Computed values

According to DFT-HSE06, a H–F defect pair (H<sub>i</sub>–F<sub>i</sub>) in alpha-quartz silica (space group P3<sub>2</sub>21, no. 154) (net magnetization 1 μB (q = +1), 0 μB (q = 0), metastable geometry for q = +1) (remark: one charge would lose its carrier to a band) has a mass-weighted displacement ΔQ between the charge states (+1/0) of 2.64 amu^½ Å and a largest displacement of an atom between the charge states (+1/0) of 0.24 Å.
At the HISS level, Ti on Hf's site in monoclinic HfO2 (space group P21/c) (net spin 1 μB at charge +1 and 0 μB at charge 0) shows a mass-weighted displacement ΔQ between the charge states (+1/0) of 3.15 amu^½ Å and a largest displacement of an atom between the charge states (+1/0) of 0.24 Å.
According to HISS, a vacancy–Si defect pair (V<sub>N</sub>–Si<sub>N</sub>) in β-silicon nitride (N sites with 3 Si ligands, mean bond length 1.73 Å, and 3 Si ligands, mean bond length 1.74 Å, net spin moment 1 μB when the charge is +1 and 0 μB when it is 0, metastable geometry at charge 0) has a mass-weighted displacement ΔQ between the charge states (+1/0) of 1.58 amu^½ Å and a largest displacement of an atom between the charge states (+1/0) of 0.21 Å.
At the DFT-HSE06 level, Au on Si's site in 4H-SiC (space group P63mc) (on the hexagonal site of Si, net spin 2 μB at charge +1 and 3 μB at charge 0) shows a mass-weighted displacement ΔQ between the charge states (+1/0) of 0.63 amu^½ Å and a largest displacement of an atom between the charge states (+1/0) of 0.05 Å.
At the HISS level, Ru on Al's site in α-Al2O3 (space group R-3c) (net spin 1 μB at charge -4 and 0 μB at charge -5) (remark: one charge is never the lowest (negative U); an unsure charge correction) shows a mass-weighted displacement ΔQ between the charge states (-4/-5) of 1.96 amu^½ Å and a largest displacement of an atom between the charge states (-4/-5) of 0.21 Å.
According to HISS, a vacancy–Ge defect pair (V<sub>Si</sub>–Ge<sub>Si</sub>) in diamond cubic silicon (M<sub>tot</sub> = 1 μ_B at q = +1, M<sub>tot</sub> = 0 μ_B at q = 0) (remark: the spin is unsure) has a mass-weighted displacement ΔQ between the charge states (+1/0) of 6.93 amu^½ Å and a largest displacement of an atom between the charge states (+1/0) of 0.53 Å.
At the HISS level, Sb on N's site in wurtzite GaN (space group P63mc) (net spin 1 μB at charge +3 and 2 μB at charge +2) (remark: the spin is unsure) shows a mass-weighted displacement ΔQ between the charge states (+3/+2) of 7.16 amu^½ Å and a largest displacement of an atom between the charge states (+3/+2) of 0.65 Å.